First-principles data

When Zr_Y-Al_Y in bixbyite yttrium(III) oxide (charge +2, C1 symmetry) is calculated with RPBE at r2SCAN's lattice, the average distance between the defect Al atom and 4 neighboring O atoms is 1.866 angstrom.